| Formula | Symmetry | Case | Method | Work function [eV] | measured |
|---|---|---|---|---|---|
| NbRuB | Pmma | (201) surface | r²SCAN | 4.46 | - |
| Li2 N7 Ti5(10-1) | C2/m, no. 12 | - | r²SCAN | 3.16 | - |
| Pd7Au2O10 | P-1 | (112) surface | r²SCAN | 5.40 | - |
| As3 B1 Nb4(11-22) | P63/mmc, no. 194 | - | PBEsol | 4.10 | - |
| Pd1 Pt1 Se2(011) | Pmmm, no. 47 | - | r²SCAN | 5.38 | - |
| copper(100) | - | - | r²SCAN | 4.56 | work function = 4.6 eV ((100) face, experimental) |
| Be2 Ir1(001) | I4/mmm, no. 139 | - | r²SCAN | 3.91 | - |
| Co3 Mn1(110) | P4/mmm, no. 123 | - | r²SCAN | 4.79 | - |
| Al6 Si2 Zn1(100) | C2/m, no. 12 | - | r2SCAN+rVV10 | 4.14 | - |
| Bi2GaO6 | P42/mnm | (110) surface | r²SCAN | 6.16 | - |
| Bi2 In1 La1(11-2) | P21/m, no. 11 | - | r²SCAN | 3.91 | - |
| B1 Ru2(101) | P42/mnm, no. 136 | - | r²SCAN | 5.28 | - |
| KV4O8 | I4/m | (100) surface | r²SCAN | 3.74 | - |
| C1 La1 Rh1(102) | P42/mmc, no. 131 | - | r²SCAN | 2.66 | - |
| Sc3Ga2Al6Ge | C2/m | (100) surface | r²SCAN | 3.92 | - |
| Be3 Re1(211) | Pm-3m, no. 221 | - | PBEsol | 4.90 | - |
| ScZr4N4 | I4/m | (100) surface | r²SCAN | 2.74 | - |
| Au3 Zr1(010) | Pmmn, no. 59 | - | r2SCAN+rVV10 | 4.73 | - |
| Mo1 N2 Zr1(112) | Pnma, no. 62 | - | r²SCAN | 4.06 | - |
| B2 Ni1 Ta1(001) | Pnma, no. 62 | spin-unpolarized | r²SCAN | 4.86 | - |
| Li2 N4 Zr3(11-20) | R-3m, no. 166 | - | r²SCAN | 2.64 | - |
| NbGa2Al | I4/mmm | (101) surface | r²SCAN | 4.35 | - |
| Ag1 Ba1 Na1(150) | Cmcm, no. 63 | - | r²SCAN | 2.57 | - |
| Ta6 Zn7(01-12) | R-3m, no. 166 | - | r²SCAN | 4.29 | - |